Crystal; Space group; Method; Remark; Energy of mixing from FeN2 and FeS2 in the Pnnm structure [meV/atom]
FeSN; No. 31; rVV10; doubtful: it includes the strain energy of another functional's geometry; 138.4